- amorphous InGaZnO4 (cooled at 3 K/ps), O atom (bonded to 1 In and 3 Zn; 3.72 Å from the defect) at interstitial H (charge +1; as a hydroxyl; nearest metals Zn at 2.3 Å, Ga at 2.4 Å, In at 2.5 Å, In at 2.8 Å and Zn at 3.0 Å): r²SCAN (remark: not checked against measurements; a learned potential made the glass; includes a lasting rearrangement of the glass; without the cell's charged background, about 0.2 eV higher per unit of positive charge; with the core hole its sign may differ) initial-state O 1s core-level binding energy shift relative to the O average in the defect-free film -0.03 eV, defect-induced initial-state shift in the O 1s binding energy of the same atom -0.06 eV